Calculated properties

Neutral In on the Al site (InAl) (site 1 of 2) in Al1 As1 Bi1 In1 (space group #6) (pure-element reservoirs, 32-atom supercell) was studied in r²SCAN, where its defect formation energy equals 0.10 eV.

A neutral H interstitial in Hf2ZrS5Te (space group P3m1) (36-atom cell, from the pure elements) was studied in PET-OMat-S (machine-learned potential) (remark: doubtful: it includes the strain energy of another functional's geometry), where its defect formation energy equals 0.61 eV.

Within SevenNet-0 (machine-learned potential), the neutral O vacancy (VO) (site 4 of 4) in Ag1 In1 O8 Pt3 (space group #160) (pure-element reservoirs, 26-atom supercell) is found to have a defect formation energy of 1.93 eV.

Within PBE, neutral Ge on the C site (GeC) (next to 3 C and 1 Ge) in C7 Ge1 (space group #215) (64-atom simulation cell, Ge-rich chemical potentials) is found to have a defect formation energy of 5.15 eV.

Within r²SCAN, a neutral Al vacancy in InAlAsSb (space group R3m) (28-atom cell, from the pure elements) (remark: doubtful: it includes the strain energy of another functional's geometry) is found to have a defect formation energy of 0.90 eV.

Within PBE, neutral Si on the C site (SiC) in C1 Ge1 Si2 (space group #160) (pure-element reservoirs, 28-atom supercell) (remark: doubtful: it includes the strain energy of another functional's geometry) is found to have a defect formation energy of 0.09 eV.

Within MACE-MPA-0 (machine-learned potential), neutral Ni on the Si site (NiSi) (4-fold site) in Co1 Ni1 Si4 (space group #166) (pure-element reservoirs, 24-atom supercell) is found to have a defect formation energy of 0.10 eV.

Within PET-OMAD-S (machine-learned potential), a neutral Si vacancy (site 3 of 9) in GeSi3 (space group Pm) (24-atom cell, Si-rich) is found to have a defect formation energy of 2.82 eV.